Computed values

Within r2SCAN, cubic SnIr7 [Fm-3m, No. 225] is found to have a theoretical density of 20.46 g/cm3, a nearest-neighbor distance averaged over all atoms of 2.759 angstrom, a cell parameter a of 7.805 angstrom and a mean Sn-site bond distance (CN = 12) of 2.759 angstrom. monoclinic Mo3TaS5Te3 [Pm, No. 6] was studied in r2SCAN+D3(BJ), where its theoretical density equals 6.681 g/cm3, its nearest-neighbor distance averaged over all atoms equals 2.490 angstrom, its cell parameter a equals 5.758 angstrom, its b-axis length equals 3.295 angstrom, its lattice parameter c equals 13.27 angstrom and its conventional unit cell angle β equals 92.79 °. PtIr2NiGe4 [Pm] was studied in r2SCAN, where its theoretical density equals 12.55 g/cm3, its nearest-neighbor distance averaged over all atoms equals 2.447 angstrom, its cell parameter a equals 5.439 angstrom, its b-axis length equals 3.640 angstrom, its lattice parameter c equals 6.206 angstrom and its conventional unit cell angle β equals 90.28 °. Within r2SCAN, Cd3Hg4SSe6 [Cm] is found to have a theoretical density of 6.772 g/cm3, a nearest-neighbor distance averaged over all atoms of 2.634 angstrom, a cell parameter a of 14.37 angstrom, a b-axis length of 4.341 angstrom, a lattice parameter c of 13.00 angstrom and a conventional unit cell angle β of 95.72 °. Within r2SCAN, Mg2Al2MnS6 [C2/m] is found to have a theoretical density of 2.956 g/cm3, a nearest-neighbor distance averaged over all atoms of 2.435 angstrom, a cell parameter a of 6.132 angstrom, a b-axis length of 10.81 angstrom, a lattice parameter c of 6.281 angstrom and a conventional unit cell angle β of 109.2 °. hexagonal Zn3Nb4 [P6/mmm, No. 191] was studied in r2SCAN, where its theoretical density equals 8.384 g/cm3, its nearest-neighbor distance averaged over all atoms equals 2.597 angstrom, its cell parameter a equals 5.076 angstrom, its lattice parameter c equals 5.041 angstrom and its mean Zn-site bond distance (CN = 12) equals 2.774 angstrom. monoclinic Pb2Zr2S7Se [Cm, No. 8] (at p = 4 GPa) was studied in r2SCAN, where its theoretical density equals 5.351 g/cm3, its nearest-neighbor distance averaged over all atoms equals 2.536 angstrom and its mean Pb-site bond distance (CN = 6) equals 2.736 angstrom. cubic Na3SbO4 [P-43n, No. 218] was studied in r2SCAN, where its theoretical density equals 3.560 g/cm3, its nearest-neighbor distance averaged over all atoms equals 2.056 angstrom, its cell parameter a equals 6.194 angstrom and its mean Na-site bond distance (CN = 4) equals 2.328 angstrom. cubic Pd12Re [Im-3, No. 204] was studied in PBEsol, where its theoretical density equals 12.40 g/cm3, its nearest-neighbor distance averaged over all atoms equals 2.619 angstrom, its cell parameter a equals 7.318 angstrom and its mean Re-site bond distance (CN = 12) equals 2.619 angstrom. Within r2SCAN, tetragonal In4V2Ca [I4/mmm, No. 139] (remark: not the ground state) is found to have a theoretical density of 6.583 g/cm3, a nearest-neighbor distance averaged over all atoms of 2.930 angstrom, a cell parameter a of 7.280 angstrom, a lattice parameter c of 5.723 angstrom and a mean V-site bond distance (CN = 10) of 2.963 angstrom. orthorhombic C13H6F4O4Te [P212121, No. 19] was studied in rVV10, where its theoretical density equals 2.265 g/cm3, its nearest-neighbor distance averaged over all atoms equals 1.293 angstrom, its b-axis length equals 7.379 angstrom, its lattice parameter c equals 26.88 angstrom and its mean Te-site bond distance (CN = 2) equals 2.085 angstrom. Ru4Co5Ni [P-6m2] was studied in PBEsol, where its theoretical density equals 10.71 g/cm3, its nearest-neighbor distance averaged over all atoms equals 2.470 angstrom, its cell parameter a equals 2.604 angstrom, its lattice parameter c equals 20.01 angstrom and its mean Ru-site bond distance (CN = 12) equals 2.584 angstrom. Ba3Bi2Se7 [I4/mmm] was studied in r2SCAN, where its theoretical density equals 5.736 g/cm3, its nearest-neighbor distance averaged over all atoms equals 2.896 angstrom, its cell parameter a equals 5.442 angstrom, its lattice parameter c equals 27.03 angstrom and its mean radius of the first coordination shell around the selenium site equals 2.771 angstrom. Within r2SCAN+D3(BJ), rhombohedral PbBaCl [R-3m, No. 166] is found to have a theoretical density of 6.039 g/cm3, a nearest-neighbor distance averaged over all atoms of 3.102 angstrom, a cell parameter a of 4.949 angstrom, a lattice parameter c of 29.55 angstrom and a mean Cl-site bond distance (CN = 3) of 3.095 angstrom. LiAu2 [Fd-3m] was studied in PBEsol, where its theoretical density equals 11.83 g/cm3, its nearest-neighbor distance averaged over all atoms equals 2.865 angstrom and its cell parameter a equals 7.663 angstrom. HfFePd6 [P4/mmm] was studied in r2SCAN (remark: not the ground state), where its theoretical density equals 11.98 g/cm3, its nearest-neighbor distance averaged over all atoms equals 2.746 angstrom, its cell parameter a equals 3.936 angstrom, its lattice parameter c equals 15.62 angstrom and its mean Fe-site bond distance (CN = 12) equals 2.754 angstrom.